optB86b-vdW on r2SCAN geometries run on hafnium(III) nitride (#225), Cr dissolved, rich limits from the elemental reference phases or the onset of spontaneous vacancy formation, neglecting secondary compound phases (remark: the same calculation in r2SCAN missed its lab check) finished: equilibrium activation energy for diffusion by the Hf vacancy mechanism, relative to its most stable site (Hf-rich limit) = 4.84 eV, N-rich equilibrium activation enthalpy of diffusion via V_Hf, with its most stable site as the zero of energy = 3.18 eV
PBEsol on r2SCAN geometries run on hafnium diboride (#191), Al dissolved, rich limits from the elemental reference phases or the onset of spontaneous vacancy formation, neglecting secondary compound phases (remark: the same calculation in r2SCAN missed its lab check; may not be converged with the cell's size; this route is in doubt) finished: equilibrium activation energy for diffusion by the Hf vacancy mechanism, relative to its most stable site (Hf-rich limit) = 11.93 eV, B-rich equilibrium activation enthalpy of diffusion via V_Hf, with its most stable site as the zero of energy = 7.46 eV